Computed values

## rhombohedral potassium zinc phosphide K$_4$ZnP$_2$(11-20) slab (R-3m, No. 166), 5.7 Å thick film
r2SCAN results
γ$_{surf}$: 0.28 J m⁻²

## Be3ZnS2Te2 (R3m), (11-20) surface, 9.6 Å film
PBEsol results
remark: doubtful: it includes the strain energy of another functional's geometry
γ$_{surf}$: 0.39 J m⁻²

## orthorhombic ordered Hf$_{0.5}$Zr$_{0.5}$O$_2$(010) slab (Pmmn, No. 59), 7.2 Å thick film
SevenNet-0 (machine-learned potential) results
γ$_{surf}$: 0.93 J m⁻²

## rhombohedral AsBiGaIn(11-20) slab (R3m, No. 160), 6.6 Å thick film
PET-OMAD-S (machine-learned potential) results
γ$_{surf}$: 0.43 J m⁻²

## aluminum arsenide(110) slab, 4.1 Å thick film
PBE+D3(BJ) results
γ$_{surf}$: 0.80 J m⁻²

## zincblende cadmium selenide(110) slab, 6.4 Å thick film
PBE results
remark: doubtful: it includes the strain energy of another functional's geometry
γ$_{surf}$: 0.29 J m⁻²

## RbAuI3 (C2/m), (100) surface, 5.9 Å film
PBEsol results
γ$_{surf}$: 0.12 J m⁻²

## Zr2SiGe (P21/m), (010) surface, 7.7 Å film
LDA results
remark: doubtful: it includes the strain energy of another functional's geometry
γ$_{surf}$: 1.97 J m⁻²

## hexagonal intermetallic NiFe(11-20) slab (P-6m2, No. 187), 8.8 Å thick film
MACE-MPA-0 (machine-learned potential) results
γ$_{surf}$: 2.56 J m⁻²

## monoclinic ordered W$_{0.4}$Mo$_{0.6}$(001) slab (C2/m, No. 12), 8.1 Å thick film
MACE-MPA-0 (machine-learned potential) results
γ$_{surf}$: 3.60 J m⁻²

## monoclinic ClKO$_3$(010) slab, 8.4 Å thick film
r2SCAN results
γ$_{surf}$: 0.24 J m⁻²

## wurtzite magnesium telluride(11-20) slab (P6$_3$mc, No. 186), 6.8 Å thick film
PBEsol results
γ$_{surf}$: 0.36 J m⁻²